Calculated properties

Compound  Symmetry  System  Method  Remark  Result
gas-phase ligand exchange between WF6 and AlCl3 to form WClF5 and AlCl2F  -  -  r2SCAN-D4//ωB97X-D3(BJ)  not checked against measurements; a lower saddle may exist  transition-state enthalpy at 298 K (relative to the separated reactants, singlet path, step 2 of 2) 29.5 kJ/mol
SiH3Br adsorbed on the Mo (111) facet  -  -  r2SCAN+rVV10//rev-vdW-DF2  the same calculation in rev-vdW-DF2 missed its lab check  adsorption energy (negative if bound) -2.33 eV; formation energy (against SiH4(g), HBr(g) and H2(g)) -3.10 eV
gas-phase reaction ZnMe(iBu) → ZnHMe + Me2C=CH2  -  -  CCSD(T)//PBE0-D3(BJ)  not checked against measurements  activation enthalpy at 298 K (one step) 175.7 kJ/mol
(0001) surface of β-Si3N4 covered by 6.0 NH2 and 6.0 NH per nm²  -  reaction N-AlMe2* + NH3 + NH3 → N-AlMe(NH2)* + CH4 + NH3 (co-reactant's ligand exchange; following N-H* + AlMe3 → N-AlMe2* + CH4; the grafted Al is bonded to one N and two NH2 of the surface), 1.50 nm² slab cell  ωB97M-V//r2SCAN+rVV10  r2SCAN+rVV10 missed its lab check on barriers; other bonds change too  reverse barrier (from the adsorbed products) 2.15 eV
the Σ7 (321)[-111] symmetric tilt grain boundary in fcc Au  -  pulled along its normal at 0 K with the lateral lattice held, 44-site bicrystal 5.1 Å across at its narrowest with boundaries 12 Å apart, 450 eV cutoff, strain counted from the clean bicrystal's length, tension positive  GGA-PBEsol  -  normal stress (at 16.5% strain) 12.8 GPa; normal stress (at 21% strain) 9.2 GPa
the gas-phase reaction Hf(CH3O)3Cp + Si(NH2)4 → Hf(CH3O)3(NH2) + Si(NH2)3(cyclo[CHCHCHCHCH])  -  second reactant: a molecular model of an amino group; surface modeled: silicon nitride  transition-state theory with Eckart tunneling on r2SCAN-D4//ωB97X-D3(BJ)  not checked against measurements; another of the model's groups binds in the highest saddle, which may lie too low  log10 of the rate constant in cm³ molecule⁻¹ s⁻¹ (100 °C, high-pressure limit) -29.0; log10 of the rate constant in cm³ molecule⁻¹ s⁻¹ (200 °C, high-pressure limit) -26.4; log10 of the rate constant in cm³ molecule⁻¹ s⁻¹ (300 °C, high-pressure limit) -24.7; log10 of the rate constant in cm³ molecule⁻¹ s⁻¹ (400 °C, high-pressure limit) -23.5
TiSi2 (titanium disilicide)  Fddd  diffusion of interstitial N, highest saddle point along the three-dimensional migration path, N adjacent to 2 Si and 2 Ti  r²SCAN  rough, from a coarse k-mesh  relaxation volume 7.6 Å³
YRhGe  Pnma  DFT-r2SCAN optimised structure, b_0 < a_0 < c_0  HSE  -  ballistic conductance per area (across the (111) plane) 0.325 ×10¹⁵ S/m²
(In, Sb) co-doped TiO2 in the α-PbO2 structure (2 In and 2 Sb on Ti sites per 8 f.u.)  -  most favorable arrangement found, no external stress  HSE06 on r2SCAN+rVV10 geometries  the same calculation in r2SCAN+rVV10 missed its lab check; these methods wrongly put other TiO2 phases below rutile; the α-PbO2-type cell's phonons weren't tested  energy relative to the rutile phase -45.2 meV per formula unit
zinc blende Si0.5Ge0.5  -  Ge vacancy, an ordered alloy, charge -2, spin 1, about D2d symmetry  HSE  a lower, rearranged state exists; the state is in doubt  net spin on all the Ge atoms 0.64 electrons; net spin on all the Si atoms 1.35 electrons
alpha-quartz GeO2  P3121  N on O's site, charge -1, atom: O with 2 Ge at 1.73 to 1.80 Å, 3.0 Å from the defect  HSE06 ΔSCF on r2SCAN geometries  such values missed their lab check  core-level O 1s binding-energy shift (relative to the perfect crystal) -1.13 eV
free-standing (110) slab of polar orthorhombic (Pca21) HfO2 with 8 cation layers  -  c-axis polarization, 3 HF added to each side of the slab, in-plane cell area 36 Å²  r2SCAN+rVV10  not checked against measurements; sensitive to the arrangement of H  magnitude of the difference between its faces' vacuum levels 0.00 eV; change in ionisation energy from the bare film (from the bulk band edge, mean of both faces) 1.66 eV